Calculated properties

Ni_Si substitutional defect at the (110) twin boundary in MnP-type NiSi, antisite atoms at a planar density of 1 per 0.68 nm² by DFT-PBEsol (remark: not checked against measurements) => energy change on moving the solute from a substitutional site in bulk NiSi to the most stable segregation site -1.01 eV